Simulation summary

We ran LDA on In3BP4 (P-43m) (remark: doubtful) and found that its hole mass (harmonic mean over directions) is 0.468 m_e. When Al2GaN3 (Immm) is calculated with GGA-PBEsol, the lowest optical phonon at the zone centre (negative if imaginary) is 192.2 cm⁻¹, the mean lattice thermal conductivity at 300 K is 24.76 W/(m K) and the mean lattice thermal conductivity at 300 K with a single isotope of each element is 24.93 W/(m K). When HfZrCN (P4/mmm) is calculated with GGA-PBEsol, the lowest optical phonon at the zone centre (negative if imaginary) is 186.9 cm⁻¹, the resistivity from phonons at 300 K (in the basal plane) is 13.13 μΩ cm, the resistivity from phonons at 300 K (along c) is 11.28 μΩ cm, the electron-phonon coupling constant λ is 0.438 and the electrons' mean free path at 300 K is 9.630 nm. We ran PBEsol on HSE06 bands with spin–orbit coupling on NaCl-type CaS and found that its electron mobility at 300 K (mean over directions) is 78.99 cm²/(V s), its electron mobility at 300 K (in the strained plane, on average) is 78.99 cm²/(V s) and its electron mobility at 300 K (normal to the strained plane) is 78.99 cm²/(V s). When ScAu4 (I4/m) is calculated with r²SCAN, the density of states within about 0.2 eV of the Fermi level is 0.266 states/eV per atom. When ordered ZnS0.5Se0.5 (P3m1) (-1% biaxial strain parallel to (0001)) is calculated with GGA-PBEsol, the volume is 20.4 Å³/atom. We ran PBEsol on HSE06 bands with spin–orbit coupling on ScGaN2 (R-3m) (remark: doubtful) and found that its hole mobility at 300 K (in the basal plane) is 52.99 cm²/(V s), its hole mobility at 300 K (along c) is 240.5 cm²/(V s), its hole mobility at 300 K (in the strained plane, on average) is 52.99 cm²/(V s) and its hole mobility at 300 K (normal to the strained plane) is 240.5 cm²/(V s). We ran PET-MAD-S 1.6 (machine-learned potential) on hcp Ag (P63/mmc) (started as hcp) and found that its energy relative to the fcc structure is 7.80 meV/atom.